Calculated properties

According to optB88-vdW//rev-vdW-DF2, CH3N(CH2)CH2O(ads) → CH3N(CH2)CHO(ads) + H(ads) on the Cu(111) surface (remark: not checked against measurements) has a ΔE of reaction with adsorbates at infinite separation of -0.15 eV. According to RPBE//rev-vdW-DF2, CH3C(CH)OH(ads) → CH2C(CH)OH(ads) + H(ads) on the Ru(10-11) surface (remark: not checked against measurements) has a ΔE of reaction with adsorbates at infinite separation of -0.25 eV. At the optB88-vdW//r2SCAN+rVV10 level, the reaction [C4H10O3P]* + Ru(tmm)(CO)3 → [C4H10O3P]Ru(tmm)(CO)2* + CO (Ru(tmm)(CO)3 = tricarbonyl(trimethylenemethane)ruthenium) at a full inhibitor layer of butylphosphonic acid (bound by BuPO3H2 + OH* → PC4H10O3* + H2O; 1.4 per nm²) on W native oxide, modeled as a-WO3 with 4.1 OH/nm² (1.46 nm² supercell) (remark: not checked against measurements; a structure isn't fully relaxed; its electronic state is in doubt; may be too low, as electrons probably enter the slab's coarsely sampled conduction band; one patch of a glass that a learned potential made) shows a reaction energy including product desorption, relative to the separated reactants of 1.00 eV. According to rev-vdW-DF2//r2SCAN+rVV10, the reaction O-[C4H12NSi]* + HfCl4 → O-HfCl3* + [C4H12NSi]Cl at a full inhibitor layer of bis(dimethylamino)dimethylsilane (bound by SiMe2(NMe2)2 + H* → SiC4H12N* + C2H7N; 1.7 per nm²) on amorphous HfO2 film surface with an areal OH density of 6.7/nm² (1.19 nm² supercell) (remark: not checked against measurements; one patch of a glass that a learned potential made) has an E(adsorbed products) − E(separated reactants) of -0.10 eV and a reaction energy including product desorption, relative to the separated reactants of 0.25 eV. At the rev-vdW-DF2 level, *HCO → *CO + *H on the Al/Ni-terminated NiAl(110) facet (remark: not checked against measurements) shows a ΔE of reaction with adsorbates at infinite separation of -0.51 eV. At the RPBE//r2SCAN+rVV10 level, the reaction PhPO3H2 → C6H6O3P* + H* (by C-H scission; PhPO3H2 = phenylphosphonic acid) on bare W(110) (1.13 nm² cell) (remark: not checked against measurements) shows an E(adsorbed products) − E(separated reactants) of -1.66 eV. According to optB88-vdW//rev-vdW-DF2, the reaction of adsorbed H2 with adsorbed F to give adsorbed HF and adsorbed H on the Al-terminated (100) surface of RuAl (remark: not checked against measurements) has a ΔE of reaction with adsorbates at infinite separation of 1.66 eV. At the RPBE//r2SCAN+rVV10 level, the reaction Et* + H* → C2H6 (ligand's removal by adsorbed hydrogen; following C2H6 → Et* + H*) on Rh(111) clean surface (0.99 nm² surface cell) (remark: not checked against measurements; its electronic state is in doubt; r2SCAN+rVV10's magnetism here may be an artefact) shows a ΔE_rxn (separated products) of -0.80 eV, an energy change of reaction up to the adsorbed products of -0.49 eV and a desorption energy of the gas-phase product of -0.30 eV. According to RPBE//rev-vdW-DF2, NH2NH(ads) → NH2N(ads) + H(ads) on the Ir(211) surface (remark: not checked against measurements) has a ΔE of reaction with adsorbates at infinite separation of -0.53 eV. According to r2SCAN+rVV10, the reaction O-H* + SiH2(NEt2)2 → O-SiH2(NEt2)* + HNEt2 (SiH2(NEt2)2 = bis(diethylamino)silane) on methylated amorphous SiO2 (a model of SiOCH), with 2.8 Si-CH3 and 1.4 OH per nm² (1.45 nm² cell) (remark: not checked against measurements; one patch of a glass that a learned potential made; the slab may have a lower form) has an E(adsorbed products) − E(separated reactants) of -1.27 eV, a reaction energy including product desorption, relative to the separated reactants of -0.96 eV and an E_des of the gaseous product of 0.31 eV. According to optB88-vdW//rev-vdW-DF2, CO* ⟶ C* + O* on CoSi2(111) with Si termination (remark: not checked against measurements; the surface itself rearranges) has a ΔE of reaction with adsorbates at infinite separation of 1.40 eV. At the RPBE//r2SCAN+rVV10 level, the reaction GeH3* → GeH2* + H* (decomposition of an adsorbed fragment; the group's H moves to a surface Si atom that is three or more bonds from its site, and its Ge atom bonds to a surface Ge atom that is two bonds from its site) at the two atoms of one dimer (Si-GeH3 and Si-H) on otherwise clean Si(001)-2×1 in which one Ge atom sits in the nearest like top site that has no bond to the site (2.36 nm² surface cell) (remark: not checked against measurements; a bare dimer is flat rather than buckled in some state) shows a net energy change on reaction, ΔE of -0.14 eV and a reaction energy to the product, at the best site found of -0.87 eV. According to rev-vdW-DF2, CH3CH(CH2)O* dissociation to CH3CH(CH)O* and H* on C54-phase TiSi2(131) with mixed Si/Ti termination (indexed with a < b < c) (remark: not checked against measurements) has a ΔE of reaction with adsorbates at infinite separation of 0.40 eV. According to RPBE//r2SCAN+rVV10, the etch step (*Si)2(*SiF)SiF → the surface without it + SiF2(g) (SiF2 leaving, with its neighbour's F; once the site has reacted with 1 F2) on bare Si(100)-p(2×2) buckled-dimer surface (1.18 nm² surface cell) (remark: r2SCAN+rVV10 missed its lab check on desorption; for the first to leave a perfect terrace; other bonds change too) has a reaction energy including product desorption of 3.79 eV. According to optB88-vdW//rev-vdW-DF2, RuH(PF3)2(a) → Ru(PF3)2(a) + H(a) on the (110) face of CsCl-prototype RuSi terminated by both Ru and Si (remark: this method puts whole depositions too far uphill) has a ΔE of reaction with adsorbates at infinite separation of 0.25 eV. At the RPBE//r2SCAN+rVV10 level, the reaction SiMe3(NMe2) → C5H14NSi* + H* (by C-H scission; SiMe3(NMe2) = (dimethylamino)trimethylsilane) on bare TiC(100) (1.21 nm² cell) (remark: not checked against measurements) shows an E(adsorbed products) − E(separated reactants) of 1.72 eV.